Computed values

Calculations on F diffusion along the Ir(111)/N-terminated TiN(111) coincidence interface (matched at 16:13 surface cells, rotated by 13.9°, TiN strained by 0.8% and 0.8%) with DFT-PBEsol (remark: the same calculation in r2SCAN missed its lab check; an idealized interface) yield a migration activation energy E$_{m}$ of the F interstitial along [$\bar{1}$01] of 1.93 eV and a migration activation energy E$_{m}$ of the F interstitial along [1$\bar{2}$1] of 1.93 eV. With DFT-PBEsol, we obtain for boundary diffusion of F in hcp Ru along the (11$\bar{2}$4)[1$\bar{1}$00] symmetric tilt boundary (remark: the same calculation in r2SCAN missed its lab check) a migration activation energy E$_{m}$ of the F interstitial along [1$\bar{1}$00] of 1.32 eV and a migration activation energy E$_{m}$ of the F interstitial along [22$\bar{4}$$\bar{3}$] of 1.23 eV. With RPBE, we obtain for F diffusion along the Σ11 (113)[1-10] symmetric tilt grain boundary in bcc W (remark: the same calculation in r2SCAN missed its lab check) a migration activation energy E$_{m}$ of the F interstitial along [1$\bar{1}$0] of 0.68 eV and a migration activation energy E$_{m}$ of the F interstitial along [33$\bar{2}$] of 3.28 eV.